DFT results

With PBEsol, we obtain for PbGeGa2F10 [C2] a calculated minimum direct energy gap of 3.862 eV.

Calculations on NaKPH [P3m1] with AM05 yield a Debye temperature (elastic) of 262.9 K.

Calculations on NiHfSi2 [Pmn2_1] with HISS+SOC yield a calculated energy band gap of 0.00 eV.

Calculations on chalcopyrite InLiSe2 with PBEsol yield an E_f of -0.84 eV atom⁻¹.

Calculations on BaZrN2 [R-3m] with BEEF-vdW (remark: without LO-TO splitting) yield an ω_max(Γ) of 549 1/cm.

Calculations on Au4ScCa3 [P4/mmm] with PET-MAD-S 1.6 (machine-learned potential) yield a polycrystalline shear modulus in the Voigt-Reuss-Hill approximation of 25.78 GPa, a Hill-averaged Young's modulus of 67.56 GPa, an elastic stiffness coefficient c11 of 90.88 GPa, an elastic stiffness coefficient c12 of 46.87 GPa, an elastic stiffness coefficient c13 of 42.08 GPa and an elastic stiffness coefficient c33 of 90.10 GPa.

With rSCAN, we obtain for Mg3BeS2Se2 [R3m] (-1.5% biaxial strain parallel to (10-10)) a harmonic mean of the directional hole effective masses of 0.652 m₀.

Calculations on OsCdBr6 [R-3] with PBEsol yield a volume per atom of 25.9 Å^3/atom.

With PBEsol, we obtain for Ru2LaGeSi [I4mm] a volume per atom of 17.9 Å^3/atom.

Calculations on PdCaBN [P4/nmm] with SevenNet-l3i5 (machine-learned potential) yield an E_f of -0.95 eV atom⁻¹.

With WC, we obtain for rock-salt AlN (ε_[001] = +0.75%, uniaxial) an effective mass of electrons of 0.40 m₀.

With AM05, we obtain for Au2PbSiS4 [I222] (remark: doubtful: it includes the strain energy of another functional's geometry) an E_f of -0.32 eV atom⁻¹.